Computed values

Within rev-vdW-DF2, HCOOH on EtCp-precovered Mo(110) (2.3 EtCp/nm²) (lateral cell area: 1.75 nm²) is found to have a shortest bond from adsorbate O to surface Mo of 2.09 Å, a shortest bond from adsorbate C to surface Mo of 2.43 Å, a longest O-C bond length within the adsorbate of 1.48 Å, a C-H bond length within the adsorbate of 1.11 Å and a O-H bond length within the adsorbate of 0.98 Å.